{"formula": "TiN(100) (clean surface)", "case": "reaction [C8H18O3P]* + Ru(tmm)(CO)3 → [C8H18O3P]Ru(tmm)(CO)2* + CO (Ru(tmm)(CO)3 = tricarbonyl(trimethylenemethane)ruthenium) at a full inhibitor layer of octylphosphonic acid (bound by OctPO3H2 → PC8H18O3* + ½ H2; 5.0 per nm²), 1.78 nm² cell, gas at 10 Pa", "xc": "transition-state theory on r2SCAN+rVV10", "remark": "not checked against measurements; from a constrained structure, not a true saddle; with estimated vibrations", "Arrhenius activation energy for reaction from the adsorbed state (250 °C) [eV]": 4.20, "log10 of the forward prefactor in s⁻¹ at 250 °C, with the adsorbed state as the initial state": 11.3, "lg(k/s⁻¹) for the reaction starting from the adsorbed state, 250 °C": -29.1, "log10 of the reactive uptake coefficient at 250 °C": -42.9}